Computed values

Q: What does r²SCAN give for intermetallic CaPd2Zn4 [P4_2/mnm]?
A: The bulk modulus is 95 GPa.

Q: What does r²SCAN give for As3NaO12Th2 [Cc]?
A: The net magnetic moment is 0.00 μB/atom.